- cyclo[C(CH₂)CHCHCHCH]* + O* → cyclo[C(CH)CHCHCHCH]* + OH* on Ir(111): harmonic transition-state theory on r2SCAN+rVV10//rev-vdW-DF2 (remark: the same calculation in rev-vdW-DF2 missed its lab check on barriers) log10 of the forward reaction rate per site in s⁻¹ at unit coverages and 200 °C -3.0, log10 of the forward reaction rate per site in s⁻¹ at unit coverages and 300 °C -0.2, log10 of the forward reaction rate per site in s⁻¹ at unit coverages and 400 °C 1.8, log10 of the site-normalized backward rate constant in s⁻¹ at unit coverages, 300 °C 6.9
- SrPtIn4 in Cmcm, r2SCAN structure, axes a < c < b: GGA-PBEsol areal ballistic conductance for transport normal to the (001) plane 0.405 ×10¹⁵ S/m², areal ballistic conductance for transport normal to the (100) plane 0.495 ×10¹⁵ S/m², areal ballistic conductance for transport normal to the (010) plane 0.340 ×10¹⁵ S/m², areal ballistic conductance for transport normal to the (110) plane 0.486 ×10¹⁵ S/m², areal ballistic conductance for transport normal to the (101) plane 0.473 ×10¹⁵ S/m², areal ballistic conductance for transport normal to the (011) plane 0.408 ×10¹⁵ S/m²
- amorphous InGaZnO4 of low density (5.24 g/cm³), H atom (neighbours Ga at 1.61 Å (which has 4 O), Ga at 1.79 Å (4 O); nearest O at 2.26 and 2.41 Å) at interstitial H (charge -1; as H on metal; nearest metals Ga at 1.6 Å, Ga at 1.8 Å, Ga at 2.6 Å, Zn at 2.7 Å and Zn at 3.4 Å): HSE06 on r2SCAN geometries (remark: such values missed their lab check, which had only other elements; a learned potential made the glass; usually not the lowest form at this charge) ²H quadrupolar coupling constant (C_Q) 0.063 MHz, quadrupole asymmetry parameter η 0.63
- fluorinated α-Al2O3(0001), with 15.3 F per nm², ligand transfer F* + AlCl3 → Cl* + AlFCl2, which hands Cl to a top Al atom (originally bonded to 3 O and 3 F), 1.37 nm² cell: rev-vdW-DF2//r2SCAN+rVV10 (remark: r2SCAN+rVV10 missed its lab check on barriers; a surface atom is also pulled from its site; the product has a lower form) overall barrier including desorption (largest rise from any state to a later one) 2.56 eV
- bulk Rh in Fm-3m, etch reaction Rh(s) + 3 Hhfac(g) → Rh(hfac)3(g) + 1.5 H2(g): rev-vdW-DF2//r2SCAN+rVV10 (remark: only r2SCAN+rVV10 has a lab check's verdict) total reaction energy per atom removed 0.48 eV
- antimony adatom on free-standing single-layer 1T-PtSe₂: dielectric-dependent range-separated hybrid r2SCAN highest thermodynamically stable charge state 1 e, most negative stable charge state -1 e
- wurtzite Al0.67Sc0.33N with Mg on 8.33% of the cation sites and Ti on 8.33% of the cation sites, stress-free, one quasi-random Al24Sc16Ti4Mg4N48 cell, single domain: HSE (remark: not checked against measurements; functionals disagree widely) piezoelectric coefficient e33 3.22 C m⁻²
- amorphous InGaZnO_x (In/Ga/Zn molar ratio 1/3/2), Ga atom (bonded to 4 O; 2.73 Å from the defect) at interstitial H (charge -1; as a hydroxyl; nearest metals Ga at 2.3 Å, Zn at 2.6 Å, Ga at 2.7 Å, Zn at 2.9 Å and Zn at 3.3 Å): r²SCAN (remark: such values missed their lab check; a learned potential made the glass; metals trap two of the electrons, and in HSE06 such forms are almost never as stable as charge +1) gallium-71 quadrupolar coupling C_Q 19.9 MHz, quadrupole asymmetry parameter η 0.48
- Si(001)-(2×1)-H surface, one C atom located just below the surface reaction site, reaction BH3(g) + H* → BH2* + H2(g) (exchange with a surface group; the two bonds swap partners) at a surface Si atom, cell cross-section 2.36 nm² parallel to the surface: transition-state theory on r2SCAN+rVV10 (remark: not checked against measurements; a barrierless path may exist; a higher saddle may lie on the way; the saddle covers only a later part of the step; the saddle may be that of another motion) log10 of the rate coefficient in s⁻¹ for crossing the barrier from the path's starting point at 400 °C 12.0
- H-free a-SiO_xC_y with 9 at.% C (cell composition Si₄₂C₁₀O₆₄), one CH4 molecule, bottleneck of one cell, ring = 7 Si + 7 O, d(bottleneck center–nearest atom) = 2.31 Å in the unperturbed host, guest–host d_min = 2.12 Å for H···O: rev-vdW-DF2 on r2SCAN+rVV10 geometries (remark: not checked against measurements; the glass is a bond-switching model) permeation energy barrier ΔE_perm (top of the easiest pathway through the glass, with the free gas as zero) 1.47 eV, E_a for diffusion (highest transition state on the easiest route through the glass vs. the most stable site) 1.83 eV
- clean W(110), I atom (bonded to 3 W of the surface) of reacted EtI (split into C2H5 (on W) and I (on W)), θ = 0.88 nm⁻²: r2SCAN ΔSCF on r2SCAN+rVV10 geometries (remark: not checked against measurements; other products may be lower) core-level I 3d5/2 binding-energy shift (relative to I bonded to C in gaseous EtI, after adding the adsorbate-free surface's work function) -1.20 eV, initial-state part of the I 3d5/2 shift (relative to I bonded to C in gaseous EtI, after adding the adsorbate-free surface's work function) 1.99 eV, final-state (screening) part of the I 3d5/2 shift (relative to I bonded to C in gaseous EtI, after adding the adsorbate-free surface's work function) -3.19 eV
- bare NiSi (010) substrate (Pnma axes, b < a, c), B atom (in BF2; bonded to 2 F, and to Si of the surface) of reacted BF3 (split into BF2 (on Si) and F (on Si)), θ = 0.89 nm⁻²: RPBE ΔSCF on r2SCAN+rVV10 geometries (remark: its lab check passed, but had no case like this; the thin slab distorts; the surface is metastable, as it has a lower form; other products may be lower) B 1s binding energy (referenced to the Fermi level, calibrated to one measured line) 191.82 eV